Q: What does r2SCAN meta-GGA give for TlSbF6 [R-3m] (remark: has imaginary modes)?
A: The most imaginary phonon frequency is -45 cm-1, the highest phonon frequency is 674 cm-1 and the highest longitudinal phonon frequency at gamma is 672 cm-1.

Q: What does r2SCAN meta-GGA give for SrIrO4 [C2/c] (remark: has imaginary modes)?
A: The most imaginary phonon frequency is -26 cm-1 and the highest phonon frequency is 785 cm-1.

Task: estimate the r2SCAN+U result for NH5VSe2O7 [P21/m] (remark: has imaginary modes).
Answer: most imaginary phonon frequency -610 cm-1, highest phonon frequency 3450 cm-1 and highest longitudinal phonon frequency at gamma 3450 cm-1

Q: What does r2SCAN+U give for CaWBO5 [C2/c] (remark: has imaginary modes)?
A: The most imaginary phonon frequency is -76 cm-1, the highest phonon frequency is 998 cm-1 and the highest longitudinal phonon frequency at gamma is 977 cm-1.

Q: What does r2SCAN+rVV10 give for Mn2CrS6 [C2/m] (remark: has imaginary modes)?
A: The most imaginary phonon frequency is -130 cm-1 and the highest phonon frequency is 369 cm-1.

Q: What does r2SCAN meta-GGA give for Cu3V4S8 [Cm] (remark: has imaginary modes)?
A: The most imaginary phonon frequency is -133 cm-1.

Task: estimate the r2SCAN meta-GGA result for La9Ru4In5 [I4/mmm] (remark: has imaginary modes).
Answer: most imaginary phonon frequency -18 cm-1 and highest phonon frequency 180 cm-1

Q: What does r2SCAN meta-GGA give for TiMnFeSb [F-43m] (remark: has imaginary modes)?
A: The most imaginary phonon frequency is -36 cm-1 and the highest phonon frequency is 247 cm-1.

Task: estimate the r2SCAN+U result for Co2Ta2O7 [C2/m] (remark: has imaginary modes).
Answer: most imaginary phonon frequency -95 cm-1, highest phonon frequency 1009 cm-1 and highest longitudinal phonon frequency at gamma 1008 cm-1

Task: estimate the r2SCAN+rVV10 result for GaGeTe3 [Cmc21] (remark: has imaginary modes).
Answer: most imaginary phonon frequency -10 cm-1 and highest phonon frequency 230 cm-1

Task: estimate the r2SCAN+rVV10 result for SiTe3 [Pnma] (remark: has imaginary modes).
Answer: most imaginary phonon frequency -20 cm-1

Task: estimate the r2SCAN+U result for Ce2NCl3 [Ibam] (remark: has imaginary modes).
Answer: most imaginary phonon frequency -23 cm-1 and highest phonon frequency 572 cm-1

Task: estimate the r2SCAN+rVV10 result for SrCu2Te2 [P-3m1] (remark: has imaginary modes).
Answer: most imaginary phonon frequency -23 cm-1, highest phonon frequency 180 cm-1 and highest longitudinal phonon frequency at gamma 173 cm-1

Task: estimate the r2SCAN meta-GGA result for Li3(N2H4)(BH4)3 [P21] (remark: has imaginary modes).
Answer: most imaginary phonon frequency -83 cm-1, highest phonon frequency 3496 cm-1 and highest longitudinal phonon frequency at gamma 3496 cm-1

Q: What does r2SCAN+rVV10 give for Zr2Sb2S7 [Imm2] (remark: has imaginary modes)?
A: The most imaginary phonon frequency is -60 cm-1, the highest phonon frequency is 389 cm-1 and the highest longitudinal phonon frequency at gamma is 389 cm-1.

Task: estimate the r2SCAN+rVV10 result for In(O2)F4 [C2/m] (remark: has imaginary modes).
Answer: most imaginary phonon frequency -83 cm-1 and highest phonon frequency 1795 cm-1